DFT (r2SCAN) gives triclinic Mg2Au6ZnAl (P-1, No. 2) a shortest Au–Zn bond length of 2.61 Å, a shortest Au–Al bond length of 2.63 Å and a shortest Mg–Au bond length of 2.74 Å.
r²SCAN+U gives triclinic MgCrP2O7 (P-1, No. 2) a shortest P–O bond length of 1.50 Å, a shortest Cr–O bond length of 2.01 Å and a shortest Mg–O bond length of 2.03 Å.
r²SCAN+rVV10 predicts that BaIn2As2 (P63/mmc) has a shortest In–As bond length of 2.73 Å and a shortest Ba–As bond length of 3.27 Å.
r²SCAN+U gives Ra2Cu2VF12 (P-1) a shortest V–F bond length of 1.79 Å, a shortest Cu–F bond length of 1.86 Å and a shortest Ra–F bond length of 2.78 Å.
DFT (r2SCAN) predicts that Y2Ni3CuP4 (P-4m2) has a shortest Ni–P bond length of 2.25 Å, a shortest Cu–P bond length of 2.35 Å and a shortest Y–P bond length of 2.99 Å.
DFT (r2SCAN) gives tetragonal Ti4Nb3Sn (P4/mmm, No. 123) a shortest Ti–Nb bond length of 2.81 Å and a shortest Ti–Sn bond length of 2.90 Å.
DFT (r2SCAN) predicts that LaSc3Al4 (Pmma) has a shortest Al–Al distance of 2.87 Å, a shortest Sc–Al bond length of 2.95 Å and a shortest La–Al bond length of 3.19 Å.
DFT (r2SCAN) predicts that TlInW2O8 (C2/c) has a shortest W–O bond length of 1.79 Å, a shortest In–O bond length of 2.17 Å and a shortest Tl–O bond length of 2.76 Å.
DFT (r2SCAN) predicts that hexagonal ZrNiZn (P-62m, No. 189) has a shortest Ni–Zn bond length of 2.45 Å and a shortest Zr–Ni bond length of 2.69 Å.
DFT (r2SCAN) predicts that rhombohedral V3Ru4Ge (R-3m, No. 166) has a shortest V–Ru bond length of 2.55 Å and a shortest Ru–Ge bond length of 2.56 Å.
DFT (r2SCAN) gives orthorhombic ZrTi4N6 (Cmcm, No. 63) a shortest Ti–N bond length of 1.96 Å and a shortest Zr–N bond length of 2.18 Å.
DFT (r2SCAN) predicts that orthorhombic Ba3In2Si3 (Cmcm, No. 63) has a shortest In–Si bond length of 2.75 Å and a shortest Ba–Si bond length of 3.21 Å.
DFT (r2SCAN) predicts that monoclinic Na2InAcF8 (P2/m, No. 10) has a shortest In–F bond length of 2.11 Å, a shortest Na–F bond length of 2.32 Å and a shortest Ac–F bond length of 2.43 Å.
DFT (r2SCAN) predicts that CsCu4Se3 (P4/mmm) has a shortest Cu–Se bond length of 2.42 Å and a shortest Cs–Se bond length of 3.67 Å.
DFT (r2SCAN) gives Zr12TaIn3 (P4/mmm) a shortest Zr–Ta bond length of 3.12 Å, a shortest Zr–Zr distance of 3.12 Å and a shortest Zr–In bond length of 3.15 Å.
r²SCAN+rVV10 predicts that orthorhombic Ba2CdBiAs (Cmc2_1, No. 36) has a shortest Cd–As bond length of 2.79 Å, a shortest Cd–Bi bond length of 3.10 Å and a shortest Ba–As bond length of 3.19 Å.